[r2SCAN+rVV10] clean bixbyite In2O3(111) surface, Hf atom (in Cl3Hf; bonded to 3 Cl, and to 3 O of the surface) of reacted HfCl4 (split into Cl3Hf (on In and O) and Cl (on In)), coverage 0.56 per nm² (remark: other products may be lower): d_min(Hf–Cl) = 2.32 angstrom, length of the longest hafnium–chlorine bond = 2.60 angstrom, d_min(Hf_ads–O_surf) = 2.04 angstrom, d_max(Hf–O) to the surface = 2.29 angstrom, z − z(top heavy atom of the adsorbate-free surface) = 1.0 angstrom
[r2SCAN+rVV10] hydroxyl-free, siloxane-reconstructed α-quartz SiO2(0001) surface, Hf atom (in Cl3Hf; bonded to 3 Cl, and to 3 O of the surface) of the adsorbed product of the step HfCl4 → HfCl3* + Cl*, coverage 0.70 per nm² (remark: the product may have lower forms): d_min(Hf–Cl) = 2.30 angstrom, length of the longest hafnium–chlorine bond = 2.37 angstrom, d_min(Hf_ads–O_surf) = 2.01 angstrom, d_max(Hf–O) to the surface = 2.64 angstrom, z − z(top heavy atom of the adsorbate-free surface) = 1.8 angstrom